First-principles data

We ran r²SCAN+D4 on monoclinic chlorothiodithiazyl chloride in No. 4 and found that its crystal density is 2.17 g/cc and its energy relative to the most stable decomposition products is 340 meV/atom.
When trigonal BaPb₂Cl₆ in No. 159 is calculated with r²SCAN+rVV10, the crystal density is 5.32 g/cc, the energy relative to the most stable decomposition products is 8 meV/atom and the energy of cohesion is 3.79 eV per atom.